Simulation summary

- a-In–Ga–Zn–O with cation ratio In:Ga:Zn = 1:2:1, Zn atom (bonded to 5 O; 3.47 Å from the defect) at an O vacancy holding two H (charge +2; as one H on metal and a hydroxyl; the missing O was bonded to 1 In, 2 Ga and 1 Zn; nearest metals Zn at 1.8 Å, In at 2.0 Å, Ga at 2.4 Å, Ga at 2.8 Å and Ga at 3.2 Å): r²SCAN (remark: not checked against measurements; a learned potential made the glass; includes a lasting rearrangement of the glass; without the cell's charged background, about 0.2 eV higher per unit of positive charge; with the core hole its sign may differ) initial-state Zn 1s core-level shift (CLS) from the mean Zn binding energy in the defect-free film 0.01 eV, defect-induced initial-state shift in the Zn 1s binding energy of the same atom 0.13 eV
- amorphous InGaZnO4 with a surface OH density of 6.9 nm⁻², surface O atom (bonded to 2 Zn, and to Al of the adsorbate; 0.1 Å below the adsorbate-free surface's top heavy atom) beside the adsorbed product of the step O-AlMeCl* + H2O → O-AlCl(OH)* + CH4 (earlier: AlMe2Cl monomer binds at O-H and loses Me as CH4), surface concentration Γ = 0.86 nm⁻²: r2SCAN on r2SCAN+rVV10 geometries (remark: one small patch, and a learned potential made the glass; the surface is metastable, as it has a lower form; the product may have lower forms) net Bader charge of the oxygen atom in the ground state -1.43 e, Bader charge on O in the core-hole state, including the charge of the hole -0.83 e
- diamond cubic Si, interstitial Y atom, charge 0, spin 3/2, about Td symmetry, nucleus: Si with 4 Si at 2.33 to 2.35 Å, 4.56 Å from the atom with the most spin, mean of 12 alike: PBEsol on HSE06 geometries (remark: the ground state is unsure; probably depends on the cell's size; the isotropic part lacks core polarization) ²⁹Si isotropic hf coupling (Axx + Ayy + Azz)/3 -8.85 MHz, silicon-29 dipolar hyperfine coupling constant (A∥ − A_iso)/2 0.05 MHz
- electron-impact dissociative attachment of NiCl(NH2) gas forming Ni(NH2) and Cl⁻: ωB97M-V//ωB97X-D3(BJ) (remark: not checked against measurements) thermochemical onset at 0 K 0.61 eV
- formation of [AsO2(OH)]²⁻(aq) and H⁺(aq) from [AsO(OH)2]⁻(aq): r2SCAN-D4/SMD//B3LYP-D4 with 12 explicit outer waters (remark: the same calculation in ωB97M-V/SMD missed its lab check; the method's mean absolute error on like measurements is 2.6 log units) pKa (25 °C) 11.2
- wurtzite ZnO with Mg on 66.7% of the cation sites, (0001) film at -3% biaxial strain, one quasi-random Mg32Zn16O48 cell, lowest unconstrained path found for polarization reversal in 48 formula units: r2SCAN+rVV10 volume per cation site at the transition state 23.28 Å³, axial ratio c/a of the saddle-point configuration 1.705, calculated band gap Eg (at the transition state) 2.9 eV
- Ni in place of one W atom 1.5 Å below the W(100) surface: BEEF-vdW on rescaled rev-vdW-DF2 geometries (remark: the same calculation in rev-vdW-DF2 missed its lab check on pure metals) substitution energy relative to bulk W and ferromagnetic bulk Ni 0.89 eV, segregation energy ΔE_seg referenced to a like site 4.6 Å beneath the surface (negative values favour this site) -0.28 eV
- reaction Ru(C2H4)Cp(CO)2* → RuCp(CO)2* + C2H4* on Ru(10-15): harmonic transition-state theory on rev-vdW-DF2 (remark: this method missed its lab check on barriers; the saddle is mainly another motion than the bond's breaking) log10 of the forward rate constant in s⁻¹ at 200 °C 12.1, log10 of the forward rate constant in s⁻¹ at 300 °C 12.2, log10 of the forward rate constant in s⁻¹ at 400 °C 12.4, log10(k_rev/s⁻¹) at 300 °C, per site at unit coverages 3.8
- gas-phase ligand exchange Ti(N(CH3)2)4 + Al(CH3)3 → Ti(N(CH3)2)3(CH3) + Al(N(CH3)2)(CH3)2: transition-state theory with Eckart tunneling on PBE0-D3(BJ)//ωB97X-D3(BJ) (remark: not checked against measurements; overstated, as the saddle lies below the reactants) log₁₀ of the rate coefficient in cm³ molecule⁻¹ s⁻¹ at 100 °C in the high-pressure limit -17.4, log₁₀ of the rate coefficient in cm³ molecule⁻¹ s⁻¹ at 200 °C in the high-pressure limit -17.1, log₁₀ of the rate coefficient in cm³ molecule⁻¹ s⁻¹ at 300 °C in the high-pressure limit -16.8, log₁₀ of the rate coefficient in cm³ molecule⁻¹ s⁻¹ at 400 °C in the high-pressure limit -16.6
- alpha-Al2O3 (R-3c), Ga on Al's site next to interstitial O, charge -2: r²SCAN O Bader charge (one atom, 0.3 Å from the defect center) -1.60 e, average net Bader charge of 2 aluminum atoms at a distance of 1.7 Å from the defect centre 2.52 e, O Bader charge (one atom, 1.8 Å from the defect center) -1.66 e, Al Bader charge (one atom, 2.0 Å from the defect center) 2.51 e, O Bader charge (one atom, 2.4 Å from the defect center) -1.56 e, O Bader charge (one atom, 2.5 Å from the defect center) -1.57 e
- SiC (No. 186), quadruple Shockley SF, (4,4) in Zhdanov's notation, in the (0001) plane, 4H polytype, Zhdanov notation read towards the Si face, fault repeat distance 60 Å: r²SCAN (remark: not checked against measurements) calculated decrease in band gap 0.499 eV, valence band edge shift with respect to the perfect crystal 0.039 eV, ΔEc relative to the perfect crystal (positive = higher in energy) -0.459 eV
- (10-10) surface of β-Si3N4 terminated by NH2 (4.5 nm⁻²) and NH (4.5 nm⁻²), etch step (*N)3Si(NH2) + HF(g) + HF(g) → (*N)3SiF + HF(g) + NH3(g) (HF replacing NH2, with a second HF as the proton's relay), simulation cell of 1.32 nm²: r2SCAN+rVV10 change in perpendicular dipole moment per cell from the starting surface to the end of the step (positive towards the vacuum, any evolved gas removed) -0.15 e Å
- H in place of one Si atom in the top plane of the Co/Si-terminated CoSi(100) surface, H sits at the side of the vacancy, whose formation is included: RPBE on rescaled rev-vdW-DF2 geometries (remark: the same calculation in rev-vdW-DF2 missed its lab check on pure metals; the clean slab may be magnetic; run without spin, though it may be magnetic) substitution energy (H taken from gaseous ½ H2, Si returned to solid Si) 1.66 eV
- amorphous SiO2 surface with 4.1 OH groups per nm², band of the antisymmetric deformation of CH3 bonded to C (mixed with the scissor of CH2 bonded to C and N; antisymmetric deformation of CH3 bonded to N; 6 modes per cell) at the reacting site after the step O-H* + Hf(NEtMe)4 → O-Hf(NEtMe)3* + HNEtMe, in-plane cell area of 1.5 nm²: rev-vdW-DF2 (remark: such values missed their lab check in r2SCAN+rVV10; one small patch, and a learned potential made the glass; the product may have lower forms) ω_harm (intensity-weighted mean) 1437 cm-1
- bare Si0.5Ge0.5(100), with buckled dimers (p(2×2)), etch step (*Ge)2(*SiBr)GeBr → (*Ge)2GeBr2 + *Si (Br moving from its neighbour; once the site has reacted with 1 Br2), surface area of 1.22 nm² per cell: HSE06-D3(BJ)//r2SCAN+rVV10 (remark: r2SCAN+rVV10 missed its lab check on barriers; a higher saddle may lie on the way; one random arrangement of the alloy; other bonds change too; the product isn't quite the equation's; the saddle covers only a later part of the step; the saddle covers only part of the step) reverse activation barrier, Ea,rev 0.23 eV
- gas-phase reaction Ir(EtCp)(CO)2 + NH3 → Ir(NH2)(CO)2 + EtCpH: PBE0-D3(BJ) absolute value of the TS imaginary frequency 566 cm-1, breaking N-H bond length in the transition state 1.531 Å, breaking Ir-C bond length in the transition state 3.180 Å, TS C-H bond distance (bond being made) 1.223 Å, TS Ir-N bond distance (bond being made) 2.062 Å